According to GGA-PBEsol, Sc3SnO2 (space group P63/mmc) (strained +0.75% in shear between [0001] and [1-100]) has an electronic DOS in a window of about ±0.4 eV centered on the Fermi energy of 0.488 states/eV per atom, a strain energy per atom of 0.214 meV/atom and a shear stress of 0.649 GPa.
According to r2SCAN+D3(BJ)-ATM, Cu3AlGa2Te6 (space group Cm) (Cm order with 40% unlike pairs) has an electronic DOS in a window of about ±0.4 eV centered on the Fermi energy of 0.150 states/eV per atom.
At the r²SCAN level, Cr2TaNbC4 (space group R3m) (R3m site ordering, fraction of unlike pairs = 20%) shows an electronic DOS in a window of about ±0.4 eV centered on the Fermi energy of 0.383 states/eV per atom, a DOS spin polarization near EF of 35.53 %, a maximum local spin moment of 2.183 μ_B and a total energy with respect to the R-3m configuration with 40% unlike-atom pairs of 34.55 meV/atom.
According to r²SCAN, Ba3SrAu2O (space group Cmme) has an electronic DOS in a window of about ±0.4 eV centered on the Fermi energy of 0.760 states/eV per atom.